Calculated properties

formula	space group	functional	result
ScY2Mg3	P4/mmm, tetragonal	HISS+SOC	DOS within ~0.2 eV of EF 0.834 states/eV per atom
ordered Zn0.75Cd0.25S0.25Te0.75	Cm, monoclinic	PBEsol	CBM effective mass 0.09 m_e